DFT results

r2SCAN+rVV10 predicts that the etch step (*NH)(*O)SiF2 + HCl(g) → (*NH)SiClF2 + *OH (HCl breaking the Si-O back bond; once the site has reacted with 1 HF) on a-Si₂N₂O (1.7 NH₂ nm⁻², 3.4 OH nm⁻², 3.4 NH nm⁻²) (at the Si that starts bonded to F at 1.58, F at 1.60, O at 1.62 and N at 1.68 Å, whose 1.62 Å bond breaks, 1.18 nm² cell) (remark: its edge-sharing tetrahedra may be unusually reactive; one patch of a glass that a learned potential made; one site of one small amorphous model; the surface is metastable, as it has a lower form) has a length of the newly formed Si–Cl bond in the product of 2.17 Å and a length of the newly formed O–H bond in the product of 0.99 Å.